First-principles data

Calculations on Hf3Ta2Co2 intermetallic (space group C2/m) with PBEsol yield a DOS near E_F (about ±0.2 eV) of 0.813 states/eV per atom.

With r²SCAN, we obtain for LiFeSe2 (space group I41/amd) a DOS near E_F (about ±0.2 eV) of 0.391 states/eV per atom, a spin polarization near the Fermi level of -19.22 % and a maximum local spin moment of 3.008 Bohr magnetons.

With r²SCAN, we obtain for SnMoS2Se2 (space group Pm) (external pressure of 8 GPa) a DOS near E_F (about ±0.2 eV) of 0.426 states/eV per atom.

With HSE06+D3(BJ), we obtain for hafnium telluride (Hf3Te2) (space group I4/mmm) (+2.25% uniaxial deformation along [100]) a DOS near E_F (about ±0.2 eV) of 0.301 states/eV per atom.

Calculations on Sc5Sb4Se (space group I4/m) (-0.75% uniaxial deformation along [100]) with PBEsol yield a DOS near E_F (about ±0.2 eV) of 0.278 states/eV per atom, a ΔE vs. the undeformed cell of 0.564 meV/atom and an axial stress under uniaxial loading (tensile positive) of -0.978 GPa.

Calculations on ordered Al0.5Ga0.5Te (space group P4/nmm) ((001) in-plane biaxial strain of -1.5%, no out-of-plane cell relaxation) with rev-vdW-DF2 (remark: doubtful: the k-mesh, or the interpolation on it, may be too coarse) yield a DOS near E_F (about ±0.2 eV) of 0.434 states/eV per atom.

With MN15-L, we obtain for ordered Hf0.5Zr0.5Co2 (space group F-43m) a DOS near E_F (about ±0.2 eV) of 1.218 states/eV per atom.

With SCAN, we obtain for mercury gallium selenide (HgGaSe2) (space group I4/mcm) (external pressure of 2 GPa) a DOS near E_F (about ±0.2 eV) of 0.431 states/eV per atom.

With WC, we obtain for NbMn2Ga intermetallic (space group Fm-3m) (at the lattice parameters of MoMn2Ga) a DOS near E_F (about ±0.2 eV) of 0.875 states/eV per atom, a mean Fermi velocity ⟨v_F⟩ of 1.933 10⁵ m/s, a spin polarization near the Fermi level of -90.66 % and a maximum local spin moment of 1.242 Bohr magnetons.

With OFR2, we obtain for cobalt ruthenium nickel silicide (CoRuNi2Si4) (space group P4mm) (remark: doubtful: the average over energy may be far from the value at the Fermi level itself, and can even change the other way) a DOS near E_F (about ±0.2 eV) of 0.430 states/eV per atom.

With vdW-DF2, we obtain for Zr3V intermetallic (space group Cmcm) a DOS near E_F (about ±0.2 eV) of 1.299 states/eV per atom.

Calculations on RuMo3 (space group P21/m) (at 3 GPa) with r²SCAN yield a DOS near E_F (about ±0.2 eV) of 0.851 states/eV per atom.

With PBEsol+SOC, we obtain for PtPd (space group Pmmn) a DOS near E_F (about ±0.2 eV) of 1.713 states/eV per atom.

Calculations on Al3Cu4 intermetallic (space group I4/mmm) (+0.5% uniaxial deformation along [001]) with r²SCAN yield a DOS near E_F (about ±0.2 eV) of 0.185 states/eV per atom, a ΔE vs. the undeformed cell of 0.077 meV/atom and an axial stress under uniaxial loading (tensile positive) of 0.492 GPa.

Calculations on GaBiC (space group R-3m) with r2SCAN+rVV10 yield a DOS near E_F (about ±0.2 eV) of 0.476 states/eV per atom.

Calculations on V3Mn4Si (space group Pmmm) with LDA yield a DOS near E_F (about ±0.2 eV) of 0.732 states/eV per atom, a spin polarization near the Fermi level of -58.05 % and a maximum local spin moment of 0.660 Bohr magnetons.

With r2SCAN+SOC, we obtain for Ta2W3 intermetallic (space group I4/mmm) a DOS near E_F (about ±0.2 eV) of 0.497 states/eV per atom.

Calculations on TiNbNi2Al4 intermetallic (space group Pmm2) with r²SCAN yield a DOS near E_F (about ±0.2 eV) of 0.604 states/eV per atom.

With r2SCAN+rVV10, we obtain for Fe3Ni7 intermetallic (space group C2/m) (+4.5% (001) biaxial strain) a DOS near E_F (about ±0.2 eV) of 0.573 states/eV per atom, a spin polarization near the Fermi level of -52.63 % and a maximum local spin moment of 3.257 Bohr magnetons.

With WC, we obtain for bismuth ruthenium titanium oxide (Bi2RuTiO6) (space group C2/m) (external pressure of 12 GPa) a DOS near E_F (about ±0.2 eV) of 0.322 states/eV per atom.

Calculations on WPd3Cu2 intermetallic (space group P4/mmm) (-1% (001) biaxial strain) with r²SCAN yield a DOS near E_F (about ±0.2 eV) of 0.552 states/eV per atom, a ΔE vs. the undeformed cell of 1.628 meV/atom and an avg. in-plane stress (+ = tension) of -2.053 GPa.

Calculations on Sc2PSe (space group Pmmn) with HSE12 yield a DOS near E_F (about ±0.2 eV) of 0.232 states/eV per atom.

Calculations on MnGeSe3 (space group Cmcm) with PBEsol yield a DOS near E_F (about ±0.2 eV) of 0.442 states/eV per atom, a spin polarization near the Fermi level of 59.56 %, a magnetocrystalline anisotropy per atom (positive favours an easy axis over an easy plane) of 0.006 meV/atom, a magnetocrystalline anisotropy energy density (positive for an easy axis) of 0.048 MJ/m³ and an orbital contribution to the magnetic moment of the most magnetic element of 0.031 Bohr magnetons.

Calculations on NbAlMo6 intermetallic (space group P4/mmm) ((001) in-plane biaxial strain of +4.5%, no out-of-plane cell relaxation) with rVV10 yield a DOS near E_F (about ±0.2 eV) of 1.011 states/eV per atom.